DFT results

Within r²SCAN, one added water molecule (whole or as two hydroxyls) in amorphous In-Ga oxide (In:Ga = 2:1) (at a site beside a void where it rests at charge 0 as a whole molecule, with O bonded to In at 2.39 Å, Fermi level at the conduction band minimum, against water vapour) (remark: a learned potential made the glass; not checked against measurements, and a related check on crystals missed; without dispersion; one site in one model) is found to have a charged-state formation energy (q = 0) of -0.69 eV.
SiH3 adsorbed on Si-terminated NiSi2(111) precovered with 3.3 (EtCp) per nm² (cell cross-section 1.54 nm^2) was studied in optB88-vdW//rev-vdW-DF2 (remark: the same calculation in rev-vdW-DF2 missed its lab check on clean surfaces; the layer has a lower arrangement that the search missed; the search may have missed a lower arrangement of the layer), where its formation energy w.r.t. SiH4(g) + H2(g) equals -0.23 eV.